Hf2SrBaO6 (space group #121), (100) facet, 8.8 Å thin film
functional: vdW-DF-C09
conduction band minimum below the vacuum level: 2.1 eV

theta-alumina (space group #12), (100) facet, 11.6 Å thin film
functional: r²SCAN+D3(BJ)-ATM
conduction band minimum below the vacuum level: 1.9 eV
lab value: Al2O3 (phase not stated): electron affinity 1.92 eV

ordered Ga0.2Al0.8Sb (space group #44), (100) facet, 8.7 Å thin film
functional: revTPSS
conduction band minimum below the vacuum level: 4.1 eV

alpha-cristobalite silica, (001) facet, 8.8 Å thin film
functional: hybrid DFT (HSE06)
conduction band minimum below the vacuum level: 3.9 eV
lab value: SiO2 (amorphous): electron affinity 0.9 eV (300 K, approximate)

GaAlPAs (space group P3m1), (11-20) surface, 7.9 Å film
functional: HSE06@PBE
conduction band minimum below the vacuum level: 3.5 eV

scandium(III) sulfide (Sc2S3) (space group #12), (010) facet, 16.4 Å thin film
functional: r²SCAN+rVV10
conduction band minimum below the vacuum level: 4.3 eV

WMoSe4 (space group Pmmn), sheet, 5 layers
functional: PBE+D3(BJ)
conduction band minimum below the vacuum level: 4.0 eV

SnHfS4 (space group #12), nanosheet, 1 layer thick
functional: DFT (LDA)
conduction band minimum below the vacuum level: 6.5 eV